Simulation summary

| Compound | Symmetry | Method | Density of states N(E) averaged over approximately E$_F$ ± 0.4 eV [states/eV per atom] |
|---|---|---|---|
| RuPb$_8$ | P$\bar{6}$2m | HISS | 0.379 |